DFT results

With r²SCAN+rVV10, we obtain for elpasolite Cs$_2$NaYCl$_6$ an elastic stiffness C11 of 50.9 GPa, an elastic stiffness C12 of 11.4 GPa and an elastic stiffness C44 of 11.4 GPa. Calculations on CsK$_2$RhO$_4$ in I-42m with DFT-r2SCAN yield a hull distance of 64 meV atom⁻¹, an E$_{coh}$ per atom of 3.62 eV atom⁻¹ and a density ρ of 3.76 g/cc.